Task: estimate the TASK result for C on Si's site with added F near the interface of nitrided SiO2 on the polar faces of 4H-SiC (0.7 Å into the 4H-SiC from interface 1, the Si face, (0001), of 4H-SiC against nitrided SiO2) (remark: one site in one model; the same calculation in HSE06 missed its lab check).
Answer: position of the +1/-1 charge transition level relative to the valence-band maximum of 4H-SiC 1.09 eV